Formula; System; Method; Remark; Result
initially bare amorphous HfO₂, with O replaced by 2 Br at 0.8 per nm²; recoil ejection of HfBr from the surface, single trajectory, E_recoil = 20.77 eV, HfBr with its bridging ligands kicked collectively along the outward normal, 5 Hf–O + 1 Br–Hf bonds to the surface, Hf depth 1.65 Å below the top atom, cell area 1.19 nm², 0 K, leaving fragment = kicked atoms + ligands still attached − any lost; r2SCAN molecular dynamics; a learned potential made the glass; "force pulling the departing fragment back (at 14.45 fs) 5.33 eV/Å; force pulling the departing fragment back (at 28.78 fs) 4.86 eV/Å; force pulling the departing fragment back (at 43.64 fs) 4.31 eV/Å; force pulling the departing fragment back (at 58.91 fs) 2.90 eV/Å; force pulling the departing fragment back (at 76.95 fs) 5.89 eV/Å; force pulling the departing fragment back (at 95.16 fs) 5.64 eV/Å"
fluorinated alpha-Al₂O₃ (0001) with 15.3 bridge-bonded F/nm²; recoil ejection of Al from the surface, kick along the outward normal to the Al atom, which has 6 Al-O bonds to the surface and lies 2.89 Å below the highest atom, 1.37 nm² cell at 0 K, one trajectory after a recoil of 16.96 eV, the departing fragment being the kicked atoms with any ligands that hung on them, less any that have broken away; r2SCAN molecular dynamics; -; "force pulling the departing fragment back (at 4.99 fs) 5.56 eV/Å; force pulling the departing fragment back (at 10.42 fs) 3.07 eV/Å; force pulling the departing fragment back (at 15.25 fs) 2.89 eV/Å; force pulling the departing fragment back (at 21.46 fs) 4.89 eV/Å; force pulling the departing fragment back (at 28.59 fs) 7.33 eV/Å; force pulling the departing fragment back (at 36.37 fs) 5.35 eV/Å"